Q: What does r2SCAN meta-GGA give for Hg3PF6 (P-31m)?
A: The mean Bader basin volume (Hg) is 24.2 Å³, the mean Bader basin volume (P) is 2.2 Å³ and the mean Bader basin volume (F) is 14.4 Å³.

Q: What does r2SCAN shifted to the HSE06 gap give for Ba3Ga2N4 (Pnna)?
A: The calculated onset above band gap is 0.28 eV, the onset of direct absorption at 10 per μm is 3.47 eV, the direct absorption at 589 nm is 0.00 per μm and the efficiency of an ideal solar cell 0.5 μm thick by direct absorption is 5.2 %.